First-principles data

Formula	Symmetry	Case	Theory	Remark	Result
InO8P2Y	I-4m2, no. 119	-	DFT-r2SCAN	-	magnetization M 0.00 Bohr magnetons per atom
BaPd2Si	Pnma, no. 62	(010)-oriented surface	DFT-r2SCAN	-	surface formation energy 0.90 J m⁻²
BDyO3	P-1, no. 2	-	DFT-r2SCAN	-	volume 10.1 Å³/atom
GeTi3	I-4, no. 82	-	DFT-r2SCAN	the magnetic order is undecided	site magnetic moment (max.) 0.39 Bohr magnetons; saturation magnetization 0.00 T; modulus of the electron spin polarization P(E_F) 0.0 %; FM stabilisation energy against the most favourable competing order -3 meV per magnetic atom